First-principles data

At the r2SCAN level, Sb in place of Si at the interface of TiC(111) on 4H-SiC(000-1) (3.05×10¹⁴ per cm²) (remark: a nearly equal site gives another shift; an idealized interface; this method failed its lab check on Si and Ge) shows an energy relative to the main interface site (in place of Si, in the interior of 4H-SiC) of 0.20 eV, an energy relative to the main interface site (in place of Si, in the sixth atomic layer of 4H-SiC) of 0.12 eV, an energy relative to the main interface site (in place of Si, in the fourth atomic layer of 4H-SiC) of 0.00 eV and an energy relative to the main interface site (in place of Si, in the second atomic layer of 4H-SiC) of 0.01 eV.

At the r2SCAN level, Ti₅Si₃ on top of AlGaAs₂(110) shows an interface energy of 0.86 J/m².

According to r²SCAN+rVV10, Ni(111)/Ta₃N₅(110) (remark: this method failed its lab check) has a work of separation of 2.18 J/m², a work of adhesion (at most twice the metal's surface energy) of 2.18 J/m² and a contact angle of 97 degrees.

At the r²SCAN+rVV10 level, Ru(0001) on IrO2(110) (rutile structure) shows a spacing of 1.52 Å.

At the r2SCAN level, Ga in place of Ge at the interface of NiGe(212) on Ge(001) (1.55×10¹⁴ per cm²) (remark: the contact is strongly strained; an idealized interface; this method failed its lab check) shows an energy relative to the main interface site (in place of Ge, in the interior of Ge) of 0.53 eV, an energy relative to the main interface site (in place of Ge, in the seventh atomic layer of Ge) of 0.51 eV, an energy relative to the main interface site (in place of Ge, in the third atomic layer of Ge) of 0.25 eV, an energy relative to the main interface site (in place of Ge, in the second atomic layer of Ge) of 0.08 eV, an energy relative to the main interface site (in place of Ge, in the first atomic layer of Ge) of 0.17 eV and an energy relative to the main interface site (in place of Ge, in the second atomic layer of NiGe) of 0.00 eV.

At the HSE06 + spin-orbit coupling level, a ZnSe/GaAs₁₋ₓPₓ (x = 0.0625) heterostructure, coherently strained to (110)-oriented Ge shows a hole barrier from the first layer into the second of -0.929 eV, a calculated first layer's gap of 2.319 eV and a calculated second layer's gap of 1.350 eV.

According to r²SCAN+rVV10, P63mc MgTe(11-20) on F-43m AlSb(110) has a work of separation of 0.50 J/m², a shortest distance across of 2.64 Å and an interface dipole of -0.26 eV.

According to r2SCAN, Ir solute in Ru has a slope of the stacking-fault energy of -4.261 mJ/m² per at.%, a stacking-fault energy of the pure metal of 702.062 mJ/m² and a volume added per dissolved atom of 0.677 Å³.

At the r²SCAN with HSE06 band edges level, PdCoO2 on ZnSe(110) (remark: this method failed a lab check: a barrier's change between two contacts on one III–V crystal; this method failed a lab check: a barrier's change between two nitrides or other such compounds on Si or Ge) shows an electron barrier of 1.57 eV and a hole barrier of 0.72 eV.

At the r²SCAN+rVV10 level, Sb₂Te₃(0001) on top of K₃OI(100) shows a work of separation of 0.61 J/m², a shortest distance across of 2.06 Å and an interface dipole of 2.20 eV.

According to r²SCAN with HSE06 band edges, Pt₂Ga₃ on top of AlGaSb₂(110) (remark: this method failed its lab check) has an electron barrier of 0.51 eV and a hole barrier of 0.34 eV.

At the r²SCAN+rVV10 with HSE06 band edges level, a film of AlInP₂(100) [zincblende (110)] on GaP(110) (remark: not checked against measurements) shows a valence offset (film less substrate) of -0.06 eV and a conduction offset (film less substrate) of -0.08 eV.

According to r²SCAN+rVV10 with HSE06 band edges, the Zr₅Si₃(10-10)/cubic BN(110) contact (remark: this method failed a lab check: a barrier's change between two metals on one substrate) has an electron barrier of 2.91 eV and a hole barrier of 2.88 eV.

At the r2SCAN level, P replacing Si at the interface between C49-TiSi₂(010) and Si(001) (0.84×10¹⁴ per cm²) (remark: the contact is strongly strained; the reference site may not be converged; an idealized interface; this method failed its lab check) shows a segregation energy (from the interior of Si) of -1.60 eV and a segregation energy (from the interior of C49-TiSi2) of -1.02 eV.

At the r²SCAN+rVV10 level, SrBi₂Ta₂O₉(100) on top of MgGeP₂(001) shows a shortest distance across of 1.87 Å.

According to HSE06 + spin-orbit coupling, an Al₀.₃₁₂₅Ga₀.₆₈₇₅P₀.₆₈₇₅Sb₀.₃₁₂₅/Hg₀.₄₃₇₅Zn₀.₅₆₂₅S₀.₄₃₇₅Se₀.₅₆₂₅ heterostructure, coherently strained to (110)-oriented GaAs₀.₆₈₇₅Sb₀.₃₁₂₅ has a hole barrier from the first layer into the second of 0.861 eV, a calculated first layer's gap of 1.322 eV and a calculated second layer's gap of 1.242 eV.

According to r²SCAN with HSE06 band edges, Sc on top of BAs(001) (remark: this method failed a lab check: a barrier's change between two contacts on one III–V crystal; this method failed a lab check: a barrier's change between two nitrides or other such compounds on Si or Ge) has an electron barrier of 0.75 eV and a hole barrier of 1.01 eV.

At the HSE06 + spin-orbit coupling level, GaAs/In0.1875Al0.8125As on GaAs(001) shows an electron barrier from the first layer into the second of 0.140 eV, a hole barrier from the first layer into the second of 0.404 eV, a calculated first layer's gap of 1.304 eV and a calculated second layer's gap of 1.848 eV.

At the r²SCAN+rVV10 level, CuBr(110) on top of AlGaAs₂(100) [zincblende (110)], coincidence cell 3 shows a work of separation of 0.70 J/m², a shortest distance across of 2.30 Å and an interface dipole of -0.15 eV.

At the r²SCAN+rVV10 level, Co(0001)/MoO₃(100) (remark: this method failed its lab check) shows a work of separation of 1.03 J/m², a work of adhesion (at most twice the metal's surface energy) of 1.03 J/m² and a contact angle of 127 degrees.

At the r²SCAN with HSE06 band edges level, ScSn2 on Ge(110) (remark: this method failed its lab check) shows an electron barrier of 0.30 eV and a hole barrier of 0.35 eV.

According to r²SCAN+rVV10, CoGe₂(110) on top of ZnO(10-10) has a shortest distance across of 1.87 Å and an interface dipole of 0.04 eV.

At the r2SCAN level, Mg on top of In₂AsP(001) shows an interface energy of -0.50 J/m².

At the r²SCAN+rVV10 level, Ga₂Se₃(010) on top of CaF₂(110) shows a work of separation of 0.78 J/m², a shortest distance across of 1.90 Å and an interface dipole of 1.94 eV.

At the r²SCAN+rVV10 level, Zn(0001)/corundum-structured Al₂O₃(01−12) shows a spacing of 2.49 Å.

At the r²SCAN+rVV10 level, hexagonal CdS(10-10) on top of ZrSiO₄(100) shows a work of separation of 0.37 J/m², a shortest distance across of 2.42 Å and an interface dipole of 0.82 eV.

According to r2SCAN, the crystalline TiZrC₂/a-ZrO₂ interface, interfacial oxygen 2 nm⁻² (remark: a learned potential made the glass) has a work function of the parted electrode of 4.597 eV and a unrelaxed work of separation of 4.537 J/m².

According to r²SCAN+rVV10, Fd-3m C(110) on Pnma LaYO3(001) has a shortest distance across of 1.35 Å.

At the r²SCAN+rVV10 level, P63/mmc MnAs(10-10) on Pbam Ca2SnO4(101) (remark: this method failed a lab check: work of separation) shows a work of separation of 0.82 J/m².

At the r²SCAN with hybrid band edges level, a-Sc₀.₇Be₀.₃O₀.₈₂N₀.₃₅ on GaN (remark: a learned potential made the glass; this method failed a lab check: barrier for electrons) shows an electron barrier of 1.246 eV.

According to a dielectric-dependent hybrid + spin-orbit coupling, a KₓNa₁₋ₓNbO₃ (x = 0.5)/KNbO₃ heterostructure, coherently strained to (001)-oriented K₀.₅Na₀.₅NbO₃ has a hole barrier from the first layer into the second of -0.004 eV, a calculated first layer's gap of 3.067 eV and a calculated second layer's gap of 2.954 eV.

At the r²SCAN with HSE06 band edges level, Cr₃Si on top of Si(001), with Li segregated at the interface (remark: this method failed its lab check) shows an electron barrier of 0.48 eV and a hole barrier of 0.63 eV.